* B1 calcium sulfide: revPBE directionally averaged hole effective mass (harmonic mean) 0.501 m_0